crystal; method; remark; result
amorphous silicon potassium sodium lithium oxide (Si₀.₅₁K₀.₂₈Na₀.₁₆Li₀.₀₅O₁.₂₆₅); r2SCAN with HSE06's shift; a learned potential made the glass; "calculated Tauc optical gap 5.42 eV; refractive index (633 nm) 1.497"
a-Si–La–Ti–O (18.4 at.% Si, 12.4 at.% La, 4.6 at.% Ti and 64.6 at.% O); r2SCAN with HSE06's shift; a learned potential made the glass; "calculated Tauc optical gap 4.96 eV; refractive index (633 nm) 1.816"
amorphous Ge25Te55S20; r2SCAN with HSE06's shift; "a learned potential made the glass; this method failed a lab check: Tauc gap, between like materials"; calculated Tauc optical gap 0.762 eV
amorphous silicon boron phosphorus oxide (Si₀.₅B₀.₃₇P₀.₁₃O₁.₈₈); r2SCAN with HSE06's shift; a learned potential made the glass; "calculated Tauc optical gap 7.94 eV; refractive index (633 nm) 1.469"
a-Se-Sb-Ge (20 at.% Sb and 14 at.% Ge, balance Se); r2SCAN with HSE06's shift; "a learned potential made the glass; this method failed a lab check: Tauc gap, between like materials"; calculated Tauc optical gap 1.60 eV
amorphous Bi61Pb39 oxide; r2SCAN with HSE06's shift; a learned potential made the glass; "calculated Tauc optical gap 2.81 eV; refractive index (633 nm) 2.415"
amorphous hafnium lutetium silicon oxide (Hf₀.₇₃Lu₀.₁₆Si₀.₁₁O₁.₉₂); r2SCAN with HSE06's shift; a learned potential made the glass; "calculated Tauc optical gap 5.57 eV; refractive index (633 nm) 1.988"
a-As-Te-Sb (33 at.% Te and 17 at.% Sb, balance As); r2SCAN with HSE06's shift; "a learned potential made the glass; this method failed a lab check: Tauc gap, between like materials"; calculated Tauc optical gap 0.551 eV
a-As-Te-Sn (45 at.% Te and 5 at.% Sn, balance As); r2SCAN with HSE06's shift; "a learned potential made the glass; this method failed a lab check: Tauc gap, between like materials"; calculated Tauc optical gap 0.557 eV
amorphous hafnium niobium lanthanum titanium oxide (Hf₀.₄₈Nb₀.₂₂La₀.₂Ti₀.₁O₂.₀₁); r2SCAN with HSE06's shift; a learned potential made the glass; "calculated Tauc optical gap 4.51 eV; refractive index (633 nm) 2.141"
amorphous Si59B41 oxide; r2SCAN with HSE06's shift; a learned potential made the glass; "calculated Tauc optical gap 8.29 eV; refractive index (633 nm) 1.471"
amorphous zirconium lead titanium oxide (Zr₀.₅Pb₀.₃Ti₀.₂O₁.₇); r2SCAN with HSE06's shift; a learned potential made the glass; "calculated Tauc optical gap 3.86 eV; refractive index (633 nm) 2.256"
amorphous titanium tungsten silicon oxide (Ti₀.₆₇W₀.₂₄Si₀.₀₉O₂.₂₄); r2SCAN with HSE06's shift; a learned potential made the glass; "calculated Tauc optical gap 4.01 eV; refractive index (633 nm) 2.178"
a-SiBON (29 at.% Si, 11.3 at.% B, 29.3 at.% O and 30.5 at.% N); r2SCAN with HSE06's shift; a learned potential made the glass; "calculated Tauc optical gap 4.94 eV; refractive index (633 nm) 1.771"
amorphous Si63Zr23Al14 oxynitride with 57% N; r2SCAN with HSE06's shift; a learned potential made the glass; "calculated Tauc optical gap 3.73 eV; refractive index (633 nm) 2.035"
amorphous Ta50Ge28La11Si11 oxide; r2SCAN with HSE06's shift; a learned potential made the glass; "calculated Tauc optical gap 5.04 eV; refractive index (633 nm) 1.900"